DFT results

monoclinic Cu1 Pd8 Zn2 (space group No. 12) / r2SCAN / average Bader volume of Pd 15.6 Å3 / average Bader volume of Cu 11.5 Å3 / average Bader volume of Zn 10.9 Å3
orthorhombic Pd5 Ti1 (space group No. 65) / r2SCAN / average Bader volume of Ti 9.4 Å3 / average Bader volume of Pd 15.9 Å3
Sc2V2Ge2C (space group I4/mmm) / r2SCAN / average Bader volume of Sc 11.6 Å3 / average Bader volume of V 10.2 Å3 / average Bader volume of Ge 27.5 Å3 / average Bader volume of C 11.7 Å3
monoclinic S3 Tl2 U1 (space group No. 11) / r2SCAN+rVV10 / average Bader volume of Tl 30.8 Å3 / average Bader volume of U 19.9 Å3 / average Bader volume of S 28.5 Å3
Fe3Rh3Pt2 (space group Pmmm) / r2SCAN / average Bader volume of Fe 9.9 Å3 / average Bader volume of Rh 14.9 Å3 / average Bader volume of Pt 17.5 Å3
tetragonal Mg2 Sc1 Y1 (space group No. 123) / r2SCAN / average Bader volume of Y 23.4 Å3 / average Bader volume of Sc 19.1 Å3 / average Bader volume of Mg 29.8 Å3
rhombohedral Ag2 Cl6 Pb1 Sr1 (space group No. 148) / r2SCAN+rVV10 / average Bader volume of Ag 19.5 Å3 / average Bader volume of Sr 18.6 Å3 / average Bader volume of Pb 24.1 Å3 / average Bader volume of Cl 32.3 Å3
monoclinic Ir1 La3 Pt2 (space group No. 12) / r2SCAN / average Bader volume of La 22.9 Å3 / average Bader volume of Ir 29.3 Å3 / average Bader volume of Pt 29.4 Å3
NaCl-type lanthanum monoarsenide / r2SCAN+rVV10 / average Bader volume of La 23.0 Å3 / average Bader volume of As 35.9 Å3
rhombohedral Bi1 Cs1 I8 Mn2 (space group No. 148) / r2SCAN+U+rVV10 / average Bader volume of Cs 44.0 Å3 / average Bader volume of Bi 24.5 Å3 / average Bader volume of Mn 16.6 Å3 / average Bader volume of I 50.3 Å3
tetragonal Ba1 O10 (space group No. 124) / r2SCAN+rVV10 / average Bader volume of Ba 25.8 Å3 / average Bader volume of O 13.4 Å3
Pd6GaAs (space group P4/mmm) / r2SCAN / average Bader volume of Pd 15.3 Å3 / average Bader volume of Ga 12.1 Å3 / average Bader volume of As 15.1 Å3
hexagonal Ba1 Cu3 Pt2 (space group No. 191) / r2SCAN / average Bader volume of Ba 23.3 Å3 / average Bader volume of Pt 20.8 Å3 / average Bader volume of Cu 14.1 Å3
rhombohedral Ba2 Ge2 Sr1 Zn2 (space group No. 166) / r2SCAN+rVV10 / average Bader volume of Ba 45.2 Å3 / average Bader volume of Sr 20.1 Å3 / average Bader volume of Zn 21.4 Å3 / average Bader volume of Ge 31.5 Å3
orthorhombic Ga4 La1 Pd1 (space group No. 63) / r2SCAN / average Bader volume of La 21.8 Å3 / average Bader volume of Pd 20.2 Å3 / average Bader volume of Ga 18.5 Å3
hexagonal Al1 Sc5 Sn3 (space group No. 193) / r2SCAN / average Bader volume of Sc 13.0 Å3 / average Bader volume of Al 24.2 Å3 / average Bader volume of Sn 36.4 Å3
monoclinic Cl1 Cs1 K2 Mn3 O14 P4 (space group No. 13) / r2SCAN+U / average Bader volume of Cs 36.4 Å3 / average Bader volume of K 19.2 Å3 / average Bader volume of Mn 11.4 Å3 / average Bader volume of P 2.9 Å3 / average Bader volume of O 16.4 Å3 / average Bader volume of Cl 32.6 Å3
monoclinic Ba6 S1 Se2 Te3 (space group No. 12) / r2SCAN+rVV10 / average Bader volume of Ba 29.1 Å3 / average Bader volume of Te 53.9 Å3 / average Bader volume of Se 44.6 Å3 / average Bader volume of S 40.8 Å3
LaTaO4 (space group Cmc21) / r2SCAN / average Bader volume of La 18.4 Å3 / average Bader volume of Ta 9.0 Å3 / average Bader volume of O 13.7 Å3
monoclinic Cl5 Co1 Mg1 Rb1 (space group No. 15) / r2SCAN+U+rVV10 / average Bader volume of Rb 27.0 Å3 / average Bader volume of Mg 5.6 Å3 / average Bader volume of Co 13.0 Å3 / average Bader volume of Cl 32.4 Å3
orthorhombic B2 Ir1 Nb2 (space group No. 71) / r2SCAN / average Bader volume of Nb 12.4 Å3 / average Bader volume of Ir 17.6 Å3 / average Bader volume of B 8.9 Å3
tetragonal Al2 Cr1 Ir2 Mg1 Ti2 (space group No. 115) / r2SCAN / average Bader volume of Mg 5.2 Å3 / average Bader volume of Ti 9.9 Å3 / average Bader volume of Cr 13.2 Å3 / average Bader volume of Ir 31.3 Å3 / average Bader volume of Al 7.6 Å3
cubic Al1 Ba1 Ni1 (space group No. 198) / r2SCAN / average Bader volume of Ba 28.8 Å3 / average Bader volume of Ni 29.7 Å3 / average Bader volume of Al 17.7 Å3
orthorhombic Cu1 Hf1 In1 S1 Se2 (space group No. 63) / r2SCAN / average Bader volume of Cu 12.8 Å3 / average Bader volume of In 26.2 Å3 / average Bader volume of Hf 12.9 Å3 / average Bader volume of Se 29.4 Å3 / average Bader volume of S 22.9 Å3
orthorhombic Cl2 La4 O1 S4 (space group No. 36) / r2SCAN / average Bader volume of La 20.3 Å3 / average Bader volume of O 13.3 Å3 / average Bader volume of S 28.6 Å3 / average Bader volume of Cl 28.9 Å3
orthorhombic Al3 Dy2 Ge4 (space group No. 64) / r2SCAN / average Bader volume of Dy 17.1 Å3 / average Bader volume of Al 9.3 Å3 / average Bader volume of Ge 27.4 Å3
trigonal Cl6 K1 Rb1 U1 (space group No. 163) / r2SCAN+U / average Bader volume of Rb 29.8 Å3 / average Bader volume of K 22.0 Å3 / average Bader volume of U 19.1 Å3 / average Bader volume of Cl 37.4 Å3
tetragonal Ba1 In2 La2 O7 (space group No. 136) / r2SCAN / average Bader volume of Ba 23.6 Å3 / average Bader volume of La 18.9 Å3 / average Bader volume of In 11.2 Å3 / average Bader volume of O 14.3 Å3
trigonal Br6 Cd1 K1 Np1 (space group No. 163) / r2SCAN+U / average Bader volume of K 23.3 Å3 / average Bader volume of Cd 17.2 Å3 / average Bader volume of Np 22.4 Å3 / average Bader volume of Br 43.0 Å3
tetragonal As4 Co1 Cu3 La2 (space group No. 115) / r2SCAN / average Bader volume of La 21.3 Å3 / average Bader volume of Co 14.2 Å3 / average Bader volume of Cu 13.4 Å3 / average Bader volume of As 21.1 Å3
2H-barium manganese trioxide (space group No. 194) / r2SCAN+U / average Bader volume of Ba 23.0 Å3 / average Bader volume of Mn 6.5 Å3 / average Bader volume of O 13.0 Å3
rhombohedral Fe8 Ga1 Nb3 (space group No. 160) / r2SCAN / average Bader volume of Nb 14.7 Å3 / average Bader volume of Fe 12.6 Å3 / average Bader volume of Ga 14.8 Å3